Simulation summary

Within HSE06 hybrid DFT, a nearest-neighbor Al_Si–Vac_Si pair in silicon-I (charge -1, spin 1, about D3d symmetry) (remark: such values missed their lab check; the ground state is unsure; not corrected for spin contamination) is found to have a ZFS parameter D (spin-spin only) of 231 MHz and a magnitude of the zero-field splitting parameter E (spin-spin contribution only) of 0.00 MHz.